Simulation summary

crystal & space group & method & remark & formation energy [eV atom⁻¹] \\
\hline
CePdP & P63/mmc & HSE06 & doubtful: it includes the strain energy of another functional's geometry & -1.73 \\
AlC$_{2}$KO$_{6}$ & R-3, #148 & r2SCAN & - & -2.12 \\
F$_{4}$FeMg & C2/c, #15 & r2SCAN+rVV10 & doubtful: it includes the strain energy of another functional's geometry & -3.08 \\
CsMo$_{3}$Te$_{3}$ & P6$_{3}$/m, #176 & LDA & doubtful: it includes the strain energy of another functional's geometry & -0.47 \\
SrCuIn3 & I4mm & HSE06 & doubtful: it includes the strain energy of another functional's geometry & -0.35 \\
CaIrSr$_{2}$ & Pnma, #62 & PBEsol & - & -0.17 \\
AgBiSTe & P4/nmm & PBEsol & - & -0.16 \\
AlGaLu$_{2}$Se$_{2}$Te$_{6}$Zn$_{2}$ & P1, #1 & PBEsol & - & -0.61 \\